Computed values

## Zr2ZnSi [C2], Hf substituting for Zr (next to 3 Si and 4 Zn), 1 in 14
DFT (r2SCAN) results
unit cell dimension a: 3.837 Å
length of lattice vector b: 10.13 Å
lattice parameter c: 3.774 Å
average bond length at the dopant site (7 nearest neighbors): 2.831 Å
volumetric strain based on volume per atom: -0.309 %

## rhombohedral Hf4Ti4C5 [R3m, no. 160], Mo incorporated on the Ti sublattice (MoTi) (3-fold site), x_Mo = 25%
DFT (r2SCAN) results
unit cell dimension a: 6.325 Å
lattice parameter c: 15.44 Å
average bond length at the dopant site (3 nearest neighbors): 2.112 Å
volumetric strain based on volume per atom: -1.095 %